We ran r²SCAN on a (111)-oriented surface of intermetallic MoZn3 [Pm-3m, No. 221] (8.8-Å-thick slab) and found that its surface energy is 2.01 J/m².